Computed values

When Fe0.5Ni0.5 (alloy, Fm-3m) is measured, the ordered moment is 2.6 μB (for Fe, neutron diffraction and magnetometry). L10 NiFe was studied in PBEsol, where its near-Fermi-level density of states (DOS, window half-width ≈ 0.2 eV) equals 0.644 states/eV per atom, its mean Fermi velocity ⟨vF⟩ equals 4.593 10⁵ m/s, its spin polarization near EF equals -45.97 % and its highest spin magnetic moment among all atomic sites equals 2.624 μ_B.